At the r²SCAN level, the (110) face of Sn3Sb2As (I4/mmm, tetragonal) (12.0 Å film) shows a mean distance to the nearest neighbour of 2.847 Å, a distance between the film's outermost nuclei of 10.02 Å and a shortest distance between two atoms of 2.706 Å.
According to HSE, a Sb_{i} (q = 0) center in Ca3SbBr3 (Pm-3m, cubic) (28-atom cell, from the pure elements) (remark: doubtful: it includes the strain energy of another functional's geometry) has a formation energy of 3.17 eV.
According to GGA-PBEsol, the (11-20) face of CaZnGe (P63/mmc, hexagonal) (8.5 Å film) has an ionization energy of 3.56 eV.
At the HSE level, a neutral Al-on-Au antisite (8-fold site) in YAu2Al4Si (P4/nmm) (32-atom cell, from the pure elements) (remark: doubtful: it includes the strain energy of another functional's geometry) shows a formation energy of 2.53 eV.
According to GGA-PBEsol, Nb8Sn (I4/mmm, tetragonal) has a volume of 17.9 Å³ per atom.
According to GGA-PBEsol, a neutral H interstitial in VSi2 (I4/mmm) (27-atom cell) has a density of states within about 0.4 eV of the Fermi level of 0.396 states/eV per atom.
According to MACE-MPA-0 (machine-learned potential), the (11-20) face of CsIBr2 (R-3m, rhombohedral) (12.8 Å film) has a surface energy of 0.07 J/m².
At the r²SCAN+SOC level, the (10-10) face of Ca2Pd3Sb (P63/mmc, hexagonal) (14.5 Å film) shows a calculated band gap of 0.00 eV.
At the HSE level, Ga substituting for Sn (10-fold site) in Ti7Sn4 (C2/m) (1 in 12) shows a density of states within about 0.4 eV of the Fermi level of 0.593 states/eV per atom.
At the MACE-MPA-0 (machine-learned potential) level, a V_{Cu} (q = 0) center in Sr2CaCu2 (P4/mbm, tetragonal) (30-atom cell, from the pure elements) shows a formation energy of 0.37 eV.
At the TM level, a V_{O} (q = 0) center (next to 2 Ni and 1 U) in β-UNiO4 (24-atom cell) shows a net spin moment of the cell of 6 μB and a largest spin moment on one atom of 1.551 μB.
According to GGA-PBEsol, the (110) face of FeSi2 (P4/mmm, tetragonal) (11.4 Å film) has a surface energy of 1.96 J/m².
At the GGA-PBEsol level, Fe3CoNi12 (P4/mmm, tetragonal) shows a density of states within about 0.4 eV of the Fermi level of 1.017 states/eV per atom, a spin polarisation near the Fermi level of -65.50 %, a shear modulus (Hill average) of 110.4 GPa, a Young's modulus (Hill average) of 285.0 GPa, an elastic constant C11 of 318.4 GPa and an elastic constant C12 of 181.8 GPa.
According to PET-MAD-S 1.6 (machine-learned potential), the (100) surface of MgAgCu2 (I4/mmm) (3.8 Å film) has a surface energy of 1.18 J/m².
At the optB88-vdW level, the (100) face of Pd3Se (Cmcm, orthorhombic) (7.7 Å film) shows a density of states within about 0.2 eV of the Fermi level of 0.607 states/eV per atom.
At the PET-OMAD-S+D3(BJ) (machine-learned potential) level, Bi2S2Te (R3m, rhombohedral) shows a shear modulus (Hill average) of 21.57 GPa, a Young's modulus (Hill average) of 56.02 GPa, an elastic constant C11 of 79.26 GPa, an elastic constant C12 of 25.59 GPa, an elastic constant C13 of 37.05 GPa and an elastic constant C33 of 60.48 GPa.
At the r²SCAN level, a neutral Cu interstitial in BaTlO6I (P312) (27-atom cell) (remark: doubtful: a label or description may not fit the structure that was computed) shows a calculated widest gap near the Fermi level of 1.038 eV and a calculated gap between filled and empty levels of 1.038 eV.
At the rev-vdW-DF2 level, a Ta_{Si} (q = 0) center in TaSiC2 (R3m, rhombohedral) (28-atom cell) shows a density of states within about 0.4 eV of the Fermi level of 0.340 states/eV per atom.
At the HSE level, the (100) face of Ni5Ge (Cmmm, orthorhombic) (3.5 Å film) (remark: doubtful: the cells may be in different spin or electronic states, so their differences needn't come from the stated change) shows a magnetic moment of 0.69 μB per atom.
According to r²SCAN, MgHgZn2Te4 (I-4) has a calculated band gap of 1.31 eV.
At the BEEF-vdW level, Cu2Ni3Pd2 (Cm) shows a magnetic moment of 0.29 μB per atom.
According to optB88-vdW, TaRu3Si2 (P4/mmm, tetragonal) (remark: doubtful: it includes the strain energy of another functional's geometry) has a formation energy of -0.41 eV per atom.
At the OFR2 level, Fe2CoGe (F-43m, cubic) shows a density of states within about 0.4 eV of the Fermi level of 0.594 states/eV per atom, a spin polarisation near the Fermi level of 1.63 % and a largest spin moment on one atom of 2.678 μB.
At the r²SCAN0 level, a Zn_{Ga} center (site 2 of 2) in CaGa4O7 (C2/c, monoclinic) (1 in 8) shows a calculated widest gap near the Fermi level of 3.347 eV, a calculated gap between filled and empty levels of 1.778 eV, a net spin moment of the cell of 1 μB and a largest spin moment on one atom of 0.630 μB.